Simulation summary

| formula | method | remark | result |
|---|---|---|---|
| SnO2(100)/MgCl2(0001) heterojunction | r2SCAN+rVV10 with HSE06 band edges | - | valence-band offset (film minus the substrate) 0.0148 eV; conduction-band offset (film minus the substrate) -4.13 eV |
| NaBr(100)/CaAgAs(10-10) heterojunction | r2SCAN+rVV10 with HSE06 band edges | - | valence-band offset (film minus the substrate) -4.58 eV |
| Pnma NaMgF3(010) on I41/a SrMoO4(001) | r2SCAN+rVV10 with HSE06 band edges | - | valence-band offset (film minus the substrate) -1.17 eV; conduction-band offset (film minus the substrate) 3.26 eV |
| hexagonal MoS2(0001)/GeSb2Te4(0001) heterojunction | r2SCAN+rVV10 with HSE06 band edges | - | valence-band offset (film minus the substrate) -1.00 eV; conduction-band offset (film minus the substrate) 0.215 eV |
| Y2Ti2O7(110)/cubic CdS(110) heterojunction | r2SCAN+rVV10 with HSE06 band edges | - | valence-band offset (film minus the substrate) -1.15 eV; conduction-band offset (film minus the substrate) 1.24 eV |
| cubic CuI(110)/RbNdSe2(10-14) heterojunction | r2SCAN+rVV10 with HSE06 band edges | 4f levels left out | valence-band offset (film minus the substrate) 1.03 eV; conduction-band offset (film minus the substrate) 1.08 eV |
| SrCl2(111)/ZrCl2(0001) heterojunction | r2SCAN+rVV10 with HSE06 band edges | - | valence-band offset (film minus the substrate) -3.37 eV; conduction-band offset (film minus the substrate) 1.91 eV |
| Se(10-10)/As2O5(101) heterojunction | r2SCAN+rVV10 with HSE06 band edges | - | valence-band offset (film minus the substrate) 2.49 eV; conduction-band offset (film minus the substrate) 0.278 eV |